Simulation summary

gaseous Ru(EtCp)Et(CO)2⁺, doublet, cation of: dicarbonyl(ethyl)(ethylcyclopentadienyl)ruthenium by ωB97X-D3(BJ) → Hirshfeld spin population on the ethylcyclopentadienyl ligand 0.17, Hirshfeld spin population on the ethyl ligand 0.25, lowest integrated Hirshfeld spin density on a single carbonyl ligand -0.01, highest Hirshfeld spin density on any one CO ligand 0.08